Calculated properties

DFT-HSE06 gives K2PbGeBr6 (R3) (remark: without LO-TO splitting) a highest Γ-point phonon frequency of 178 cm^-1. PET-OMat-S (machine-learned potential) predicts that Nb3Zn (Pm-3m) (on the lattice of Zr3Zn) has a lowest zone-center optical phonon frequency (negative if imaginary) of 125.1 cm^-1.